Calculated properties

monoclinic WMoO6 (#6), two-dimensional structure, layer count 2 / LAK (remark: doubtful) / E_vac − E_VBM: 8.03 eV